Calculated properties

- otherwise bare Si(001)-(2×1), reaction AsH* → As* + H* (decomposition of an adsorbed fragment; the group's H moves to a surface Si atom that is three or more bonds from its site) bridging neighbouring atoms of two dimers in one row (Si and Si), A = 2.36 nm² per surface cell: transition-state theory on HSE06-D3(BJ)//r²SCAN+rVV10 (remark: r2SCAN+rVV10 missed its lab check on barriers; the path was followed in a higher electronic state; the reference surface relaxed to a lower form) log10(k/s⁻¹) at 400 °C 1.8, log10(k/s⁻¹) at 600 °C 4.5, log10(k/s⁻¹) at 800 °C 6.1, log10(k/s⁻¹) at 1000 °C 7.3
- Cl-terminated Si(001)-(2×1) except at the reaction site, reaction Cl* + H* → HCl(g) (recombinative desorption) at the two atoms of one dimer (Si-Cl and Ge-H), A = 2.36 nm² per surface cell: transition-state theory on HSE06-D3(BJ)//r²SCAN+rVV10 (remark: r2SCAN+rVV10 missed its lab check on barriers; the products lie above the transition state) log10(k/s⁻¹) at 400 °C -2.3, log10(k/s⁻¹) at 600 °C 1.3, log10(k/s⁻¹) at 800 °C 3.5, log10(k/s⁻¹) at 1000 °C 5.1